{"formula": "beta-gallium sesquioxide", "sg": "C2/m", "case": "Ga-site Zr adjacent to Ga-site Fe (Zr_{Ga}–Fe_{Ga}), charge +1, spin 5/2, on the Ga site with 6 O at a mean 2.00 Å and the Ga site with 6 O at a mean 2.00 Å, about C1 symmetry, nucleus: O with 3 Ga at 1.87 to 2.09 Å and 1 Fe at 2.05 Å, 2.05 Å from the atom with the most spin", "xc": "HSE06", "site-projected net spin of p character (PAW sphere) [electrons]": 0.072}
{"formula": "vacant oxygen site near the boundary between the Al2O3 overlayer and arsenic-terminated In0.5Ga0.5As(001)", "case": "1.8 Å into the amorphous Al2O3 from interface 1, the upper As-terminated (001) face of In0.5Ga0.5As against Al2O3, total charge 0, reaction: the O vacancy + H2 → 2 H on its cations", "xc": "r2SCAN", "remark": "one path at one site in one model; only H's modes are counted; not checked against measurements", "ΔE_ZPE‡ (forward, H) [eV]": -0.035, "zero-point vibrational energy (ZPVE) correction to the forward barrier height, deuterium case [eV]": -0.025, "change in reverse barrier height due to zero-point energy, H case [eV]": -0.056, "ZPE(transition state) − ZPE(final state) for deuterium [eV]": -0.039, "reaction ZPE change, products minus reactants, with ¹H [eV]": 0.021, "ZPE correction to ΔE_rxn with D in place of H [eV]": 0.015}
{"formula": "atomic C on the Ti(0001) surface", "case": "1.9 C atoms/nm², most stable site", "xc": "RPBE on rescaled rev-vdW-DF2 geometries", "remark": "the same calculation in rev-vdW-DF2 missed its lab check on pure metals; magnetic, but relaxed without spin", "ΔE_ads(C) vs. CH4(g) − 2 H2(g) (< 0 exothermic) [eV]": 0.81}
{"formula": "clean GaAs(110)", "case": "F atom (in F3S, which has no bond to the surface; bonded to S; F-S 1.57 Å; one of 2 alike) of reacted SF6 (split into F3S (with no bond to the surface) and 3 × F (on Ga)), surface concentration Γ = 0.74 nm⁻²", "xc": "r2SCAN ΔSCF on r2SCAN+rVV10 geometries", "remark": "not checked against measurements; other products may be lower", "F 1s binding-energy shift excluding final-state relaxation, relative to F bound to S in gaseous SF6 [eV]": 0.90}
{"formula": "α-cristobalite SiO2(101) with 4.9 Q3 silanols (single Si-OH) per nm²", "case": "reaction O-H* + Co(acac)3 → O-Co(acac)2* + Hacac (first ligand exchange), cell cross-section 1.63 nm² parallel to the surface", "xc": "HSE06-D3(BJ)//r2SCAN+rVV10", "remark": "not checked against measurements", "adsorption energy prior to reaction, negative for binding [eV]": -1.44, "overall reaction energy, from separated reactants to separated products [eV]": 0.14, "ΔE_rxn from the separated reactants to the adsorbed products, prior to desorption [eV]": -1.18, "energy of desorption of the gaseous product [eV]": 1.33}
{"formula": "monoclinic HfO2(001) after amination, bearing bridging NH2 at 3.8 nm⁻² and bridging OH at 3.8 nm⁻²", "case": "band of the rock of CH3 bonded to Si (mixed with the antisymmetric Si-C stretch of CH3 bonded to Si; the 2nd highest in wavenumber of 3 such; 2 modes per cell) at the reacting site after the step N-H* + SiMe3(NMe2) → N-SiMe3* + HNMe2, cell covering 1.1 square nanometres", "xc": "PBEsol", "remark": "not checked against measurements; the product may have lower forms", "I_IR per cell (E ⊥ surface) [km/mol]": 0.9}
{"formula": "an NbOI2-type monolayer of NbOI2", "case": "at +1% biaxial strain, in a form with no polar shift, on the polar form's lattice", "xc": "r2SCAN+rVV10", "remark": "not checked against measurements", "E_tot − E_tot(polar) [meV per 8-atom cell]": 65.91}
{"formula": "theta-aluminum(III) oxide", "case": "Al-site Ga adjacent to O-site F (Ga_{Al}–F_{O}), charge 0, spin 1/2, on the Al site with 4 O at a mean 1.77 Å and the O site with 3 Al at a mean 1.83 Å, about Cs symmetry, nucleus: F with 2 Al at 1.85 Å, part of the defect, 2.21 Å from the atom with the most spin", "xc": "HSE06", "remark": "this charge is never the stable one", "N↑ − N↓ in the atom's Voronoi cell [electrons]": 0.120, "s contribution to the site's PAW-sphere spin magnetisation [electrons]": 0.014, "site-projected net spin of p character (PAW sphere) [electrons]": 0.043}
{"formula": "rutile (titanium(IV) oxide)", "case": "Ti-site Au (Au_{Ti}), spin moment 1 μB at q = 0, 0 μB at q = -1, metastable structure at q = 0 and -1", "xc": "HISS", "remark": "one charge is never the lowest (negative U); depends on the cell's size; a lower state was found; such values missed their lab check", "E_em for electron capture at q = 0 (vertical, if radiative) [eV]": 1.02, "vertical photoionization energy for electron emission from charge state -1 [eV]": 3.47}
{"formula": "hafnon (hafnium(IV) silicate)", "case": "O vacancy defect adjacent to Hf-site La (Vac_{O}–La_{Hf}), charge -2, spin 1/2, about Cs symmetry, nucleus: La with 7 O at 2.32 to 2.62 Å, part of the defect, 3.41 Å from the atom with the most spin", "xc": "r2SCAN on HSE06 geometries", "remark": "hardly checked against measurements for such a metal; the isotropic part lacks core polarization", "isotropic HFCC for lanthanum-139 [MHz]": -4.25, "¹³⁹La dipolar hyperfine term A_dip (A∥ = A_iso + 2A_dip) [MHz]": -11.0}
{"formula": "a Si vacancy near the interface of Al2O3 on 4H-SiC(0001)", "case": "5.9 Å into the 4H-SiC from interface 1, the Si face, (0001), of 4H-SiC against Al2O3, at a site bonded to 4 C", "xc": "HSE06", "remark": "one site in one model; the defect moves or rebonds away from this site; this method missed its lab check", "defect level (+2/+1) above E_V of 4H-SiC [eV]": 1.36, "(+2/+1) level below E_C of 4H-SiC [eV]": 1.77, "(+2/+1) charge transition level above the a-Al2O3 VBM [eV]": 2.86, "E_C − E_t (+2/+1, a-Al2O3) [eV]": 2.58, "defect level (+1/0) above E_V of 4H-SiC [eV]": 2.05, "(+1/0) level below E_C of 4H-SiC [eV]": 1.08}
{"formula": "amorphous In-Zn mixed oxide with a molar In-to-Zn ratio of 2:1", "case": "O atom (neighbours Zn at 1.98 Å (which has 4 O), In at 2.16 Å (6 O), In at 2.19 Å (6 O), In at 2.30 Å (6 O)), sample 6, generated by quenching, no defect introduced", "xc": "HSE06 ΔSCF on r2SCAN geometries", "remark": "not checked against measurements; a learned potential made the glass", "O 1s core-level shift (CLS) from the mean O binding energy in the pristine film [eV]": -0.07}
{"formula": "metal-ferroelectric-metal stack of (001)-oriented P4mm PbZr0.5Ti0.5O3 and Pd(001) electrodes at zero bias", "case": "16 cation planes thick, ending in (Zr,Ti)O2 below and PbO above, ordered alloy, fcc Pd strained to fit the film, single domain, polarized toward the top interface, at the interface that the polarization points toward", "xc": "r2SCAN+rVV10", "remark": "not checked against measurements", "number of contacts from film Pb to electrode Pd, normalized by interface area [per nm²]": 25.2, "shortest contact distance between film Pb and electrode Pd atoms [angstrom]": 2.89, "average Pb–Pd contact length (Pb in the film, Pd in the electrode) [angstrom]": 2.90}
{"formula": "the reaction Rh(cod)(Cp)* → Rh(Cp)* + cod* on Rh(211) precovered with 7.3 CO per nm²", "case": "1.78 nm² cell, cod: 1,5-cyclooctadiene", "xc": "optB88-vdW//rev-vdW-DF2", "remark": "the same calculation in rev-vdW-DF2 missed its lab check on clean surfaces' barriers; the barrier may be far too high, as the path may not begin at the reactant's lowest pose; DFT didn't follow the whole path; the clean surface's value is doubtful", "change in transition-state energy from the clean surface, with both energies relative to the gas [eV]": 1.82}
{"formula": "Si(100)-(2×1)-H phase with all dimers doubly occupied as H–Si–Si–H", "case": "band of the skeletal bend at C bonded to two C and O (mixed with the skeletal bend at Ir bonded to four O and Si; the 4th highest in wavenumber of 4 such; 2 modes per cell) at the reacting site after the step Si-H* + Ir(acac)3 → Si-Ir(acac)2* + Hacac, cell covering 1.2 square nanometres", "xc": "r2SCAN+rVV10", "remark": "the product may have lower forms", "harmonic vibrational frequency (intensity-weighted average) [1/cm]": 439, "harmonic vibrational frequency upon H-to-D isotopic substitution [1/cm]": 404}
{"formula": "initially unpassivated iridium (111) surface with oxygen adsorbed to an areal density of 7.9 atoms/nm²", "case": "reaction 1/2 O2(g) → O(surface), simulation cell with a 0.76 nm² cross-section parallel to the surface", "xc": "rev-vdW-DF2//r2SCAN+rVV10", "remark": "r2SCAN+rVV10 missed its lab check", "mean ΔE_rxn from zero up to this coverage [eV]": -1.71, "mean differential reaction energy over the coverage step from 5.2 per nm² to this coverage [eV]": -1.49}